Computed values

HfO₂ (hafnium dioxide) (P3₁21) / revPBE / calculated minimum direct band gap 4.843 eV [experiment: HfO2 (phase not stated): smallest direct gap 5.9 eV]